ordered Sn0.5Ge0.5O2 (Cmmm), (010) facet, 6.6 Å thick by PBE => surface energy per unit area 0.79 J/m^2
ordered Ga0.5Al1.5O3 (R-3), (11-20) facet, 9.7 Å thick by PBEsol => surface energy per unit area 1.71 J/m^2